DFT results

Task: estimate the HISS + transition-state theory with a kT/h prefactor result for a Si dangling bond (backed by three Si, a centre of the Pb family) near the interface of Si4O5N2 on (001) silicon (0.9 Å into the Si from interface 1, total charge 0, reaction: Si• + H2 → Si-H + H) (remark: one path at one site in one model; the released atom ends up bonded, not free; the reactants have a lower arrangement; the same calculation in HSE06 missed its lab check).
Answer: common logarithm of the forward rate coefficient in s⁻¹, with zero-point correction, at 125 °C 9.8 and common logarithm of the forward rate coefficient in s⁻¹, with zero-point correction, at 400 °C 11.3

Task: estimate the HSE06 + transition-state theory with a kT/h prefactor result for a Si₂Ge≡Ge• centre near the SiO2/relaxed Si0.25Ge0.75(001) interface (1.4 Å into the Si0.25Ge0.75 from interface 1, total charge 0, reaction: Ge• + H2 → Ge-H + H) (remark: one path at one site in one model; the released atom ends up bonded, not free; this method missed its lab check).
Answer: common logarithm of the forward rate coefficient in s⁻¹, with zero-point correction, at 125 °C -2.8, common logarithm of the forward rate coefficient in s⁻¹, with zero-point correction, at 400 °C 3.8, log10 of the backward rate constant in s⁻¹, including ZPE correction, at 125 °C 0.7 and log10 of the backward rate constant in s⁻¹, including ZPE correction, at 400 °C 5.9

Task: estimate the RPBE + transition-state theory with a kT/h prefactor result for a Si3≡Si• dangling bond near the Si2N2O/Si(001) interface (1.0 Å into the Si from interface 2, total charge 0, reaction: Si-H + H2O → Si-OH + H2) (remark: one path at one site in one model; the bonds that change differ from those named; not checked against measurements).
Answer: common logarithm of the forward rate coefficient in s⁻¹, with zero-point correction, at 125 °C 1.4, common logarithm of the forward rate coefficient in s⁻¹, with zero-point correction, at 400 °C 6.3, log10 of the backward rate constant in s⁻¹, including ZPE correction, at 125 °C -0.2 and log10 of the backward rate constant in s⁻¹, including ZPE correction, at 400 °C 5.4

Task: estimate the r2SCAN+rVV10 + transition-state theory with a kT/h prefactor result for V_O defect in the interface region of a-SiO2 on a-InGaZnO4, interface model 2 (1.8 Å into the amorphous SiO2 from interface 1, total charge 0, reaction: Si-Si + H2 → Si-H + H-Si) (remark: one path at one site in one model; not checked against measurements).
Answer: common logarithm of the forward rate coefficient in s⁻¹, with zero-point correction, at 125 °C -6.7, common logarithm of the forward rate coefficient in s⁻¹, with zero-point correction, at 400 °C 1.5, log10 of the backward rate constant in s⁻¹, including ZPE correction, at 125 °C -28.5 and log10 of the backward rate constant in s⁻¹, including ZPE correction, at 400 °C -11.3

Q: What does r2SCAN + transition-state theory with a kT/h prefactor give for a C dangling bond (backed by three Si) near the interface of nitrided SiO2 on 4H-SiC(11-20) (0.7 Å into the 4H-SiC from interface 2, total charge 0, reaction: C• + H2 → C-H + H) (remark: one path at one site in one model; the same calculation in HSE06 missed its lab check)?
A: The common logarithm of the forward rate coefficient in s⁻¹, with zero-point correction, at 125 °C is 6.2, the common logarithm of the forward rate coefficient in s⁻¹, with zero-point correction, at 400 °C is 9.2, the log10 of the backward rate constant in s⁻¹, including ZPE correction, at 125 °C is 8.4 and the log10 of the backward rate constant in s⁻¹, including ZPE correction, at 400 °C is 10.5.

Task: estimate the HISS + transition-state theory with a kT/h prefactor result for a Si3≡Si• dangling bond near the HfSiO4/Si(001) interface (0.6 Å into the Si from interface 1, the upper (001) face of Si against HfSiO4, total charge 0, reaction: Si• + HF → Si-F + H) (remark: one path at one site in one model; the released atom ends up bonded, not free; more than one step, with one saddle converged; not checked against measurements).
Answer: common logarithm of the forward rate coefficient in s⁻¹, with zero-point correction, at 125 °C -1.4, common logarithm of the forward rate coefficient in s⁻¹, with zero-point correction, at 400 °C 4.7, log10 of the backward rate constant in s⁻¹, including ZPE correction, at 125 °C 5.7 and log10 of the backward rate constant in s⁻¹, including ZPE correction, at 400 °C 8.9

Task: estimate the RPBE + transition-state theory with a kT/h prefactor result for a Si dangling bond (backed by two Si and one Ge) near the interface of HfO2/SiO2 on Si0.75Ge0.25(001) strained to Si (0.4 Å into the Si0.75Ge0.25 from interface 1, the upper (001) face of Si0.75Ge0.25 against SiO2, total charge 0, reaction: Si-H → H in one of that atom's back bonds) (remark: one path at one site in one model; the same calculation in HSE06 missed its lab check).
Answer: common logarithm of the forward rate coefficient in s⁻¹, with zero-point correction, at 125 °C -5.9, common logarithm of the forward rate coefficient in s⁻¹, with zero-point correction, at 400 °C 2.0, log10 of the backward rate constant in s⁻¹, including ZPE correction, at 125 °C 9.5 and log10 of the backward rate constant in s⁻¹, including ZPE correction, at 400 °C 11.1

Task: estimate the r2SCAN + transition-state theory with a kT/h prefactor result for a regular O atom near the interface of amorphous Al2O3 on amorphous InGa3Zn2O8 (2.8 Å into the amorphous InGa3Zn2O8 from interface 2, total charge +1, reaction: O-H → H on another O, sought towards the channel's middle) (remark: one path at one site in one model; not checked against measurements).
Answer: common logarithm of the forward rate coefficient in s⁻¹, with zero-point correction, at 125 °C 10.0 and common logarithm of the forward rate coefficient in s⁻¹, with zero-point correction, at 400 °C 11.4

Task: estimate the HISS + transition-state theory with a kT/h prefactor result for an O vacancy near the interface of amorphous HfO2 on amorphous InGaZnO4 (5.6 Å into the amorphous HfO2 from interface 2, total charge +2, reaction: H in the O vacancy + H on a nearby anion → the vacancy + H2) (remark: one path at one site in one model; the H2 is bound to the site; an end point may not be fully relaxed; may include a change elsewhere in the stack; more than one step, with one saddle converged; the reactants have a lower arrangement; not checked against measurements).
Answer: common logarithm of the forward rate coefficient in s⁻¹, with zero-point correction, at 125 °C 11.0 and common logarithm of the forward rate coefficient in s⁻¹, with zero-point correction, at 400 °C 12.0

Q: What does HISS + transition-state theory with a kT/h prefactor give for a-HfO2/a-InGaZn4O7 interface with a nearby oxygen vacancy (2.7 Å into the amorphous InGaZn4O7 from interface 1, total charge +2, reaction: H in the O vacancy + H on a nearby anion → the vacancy + H2) (remark: one path at one site in one model; not checked against measurements)?
A: The common logarithm of the forward rate coefficient in s⁻¹, with zero-point correction, at 125 °C is 5.1, the common logarithm of the forward rate coefficient in s⁻¹, with zero-point correction, at 400 °C is 8.5, the log10 of the backward rate constant in s⁻¹, including ZPE correction, at 125 °C is 10.4 and the log10 of the backward rate constant in s⁻¹, including ZPE correction, at 400 °C is 11.7.

Q: What does LC-ωPBE + transition-state theory with a kT/h prefactor give for a dangling bond of N3≡Si• type near the Si3N4 interface with both polar faces of Al0.25Ga0.75N (5.1 Å into the amorphous Si3N4 from interface 2, the N face, (000-1), of Al0.25Ga0.75N against Si3N4, total charge 0, reaction: Si• + H2 → Si-H + H) (remark: one path at one site in one model; not checked against measurements)?
A: The common logarithm of the forward rate coefficient in s⁻¹, with zero-point correction, at 125 °C is 9.0, the common logarithm of the forward rate coefficient in s⁻¹, with zero-point correction, at 400 °C is 10.8, the log10 of the backward rate constant in s⁻¹, including ZPE correction, at 125 °C is 10.5 and the log10 of the backward rate constant in s⁻¹, including ZPE correction, at 400 °C is 11.7.

Task: estimate the r2SCAN + transition-state theory with a kT/h prefactor result for a regular Si-Si bond near the interface of SiO2 on Si(001) (model 2) (1.9 Å into the Si from interface 1, total charge 0, reaction: Si-Si + H2 → Si-H + H-Si) (remark: one path at one site in one model; not checked against measurements).
Answer: common logarithm of the forward rate coefficient in s⁻¹, with zero-point correction, at 125 °C -10.0, common logarithm of the forward rate coefficient in s⁻¹, with zero-point correction, at 400 °C -0.4, log10 of the backward rate constant in s⁻¹, including ZPE correction, at 125 °C -9.7 and log10 of the backward rate constant in s⁻¹, including ZPE correction, at 400 °C -0.2